First-principles data

TiV₂Co (space group #71) | PBEsol | transverse elastic wave velocity in the polycrystal: 3.202 km/s | θ_D from the mean sound velocity: 457.8 K